Simulation summary

SevenNet-l3i5 (machine-learned potential) gives β-silicon nitride in P6$_{3}$/m, hexagonal (-1.5% strain applied along the [0001] axis) an E$_{strained}$ − E$_{unstrained}$ of 3.541 meV/atom and a stress along the uniaxial loading direction (positive for tension) of -7.202 GPa.

MEAM (force field) predicts that PdNi in P$\bar{6}$m2, hexagonal ((10$\bar{1}$0)-plane biaxial strain: -0.75%) has an E$_{strained}$ − E$_{unstrained}$ of 1.359 meV/atom and an average in-plane stress (tensile positive) of -2.220 GPa.

PBE predicts that Ga2PAs in Pmc21 (+1.2% uniaxial strain along [010]) has an E$_{strained}$ − E$_{unstrained}$ of 1.077 meV/atom and a stress along the uniaxial loading direction (positive for tension) of 1.412 GPa.

PBE gives ordered Zr$_{0.5}$Ti$_{0.5}$O$_{2}$ in P2/c, monoclinic ((010)-plane biaxial strain: +1%) an E$_{strained}$ − E$_{unstrained}$ of 1.481 meV/atom and an average in-plane stress (tensile positive) of 1.819 GPa.

MACE-MPA-0 (machine-learned potential) predicts that Ca$_{3}$ZnF$_{8}$ in Cmmm, orthorhombic ((100)-plane biaxial strain: -2.4%) has an E$_{strained}$ − E$_{unstrained}$ of 9.474 meV/atom and an average in-plane stress (tensile positive) of -4.311 GPa.

PET-OMat-S+D3(BJ) (machine-learned potential) gives WMoS4 in P-6m2 (+2% biaxial strain in the (0001) plane, other dimensions held) an E$_{strained}$ − E$_{unstrained}$ of 11.53 meV/atom and an average in-plane stress (tensile positive) of 5.124 GPa.

MACE-MPA-0 (machine-learned potential) predicts that K6ZnS4 in P63mc (-1.5% uniaxial strain along [11-20]) has an E$_{strained}$ − E$_{unstrained}$ of 0.595 meV/atom and a stress along the uniaxial loading direction (positive for tension) of -0.413 GPa.

SevenNet-l3i5 (machine-learned potential) gives W$_{3}$MoIr$_{2}$Cu$_{2}$ in Pm, monoclinic (+3% (010) biaxial strain, out-of-plane dimension fixed) an E$_{strained}$ − E$_{unstrained}$ of 44.41 meV/atom and an average in-plane stress (tensile positive) of 14.71 GPa.

EAM (force field) predicts that Fe$_{2}$PtPdNi$_{4}$ in Amm2, orthorhombic (-1% strain applied along the [001] axis) has an E$_{strained}$ − E$_{unstrained}$ of 0.287 meV/atom and a stress along the uniaxial loading direction (positive for tension) of -0.758 GPa.

PBE+D4 gives SrCu$_{2}$O$_{2}$ in I4$_{1}$/amd, tetragonal ((110)-plane biaxial strain: +2%) an E$_{strained}$ − E$_{unstrained}$ of 4.807 meV/atom and an average in-plane stress (tensile positive) of 2.541 GPa.

rigid-ion Morse (force field) predicts that ordered Ba$_{0.5}$Sr$_{0.5}$O in R$\bar{3}$m, rhombohedral ((11$\bar{2}$0)-plane biaxial strain: -3.6%) has an E$_{strained}$ − E$_{unstrained}$ of 19.36 meV/atom and an average in-plane stress (tensile positive) of -4.838 GPa.

SevenNet-l3i5 (machine-learned potential) predicts that MnCoNi$_{6}$ in P4/mmm, tetragonal (-1% strain applied along the [001] axis) has an E$_{strained}$ − E$_{unstrained}$ of 0.470 meV/atom and a stress along the uniaxial loading direction (positive for tension) of -1.341 GPa.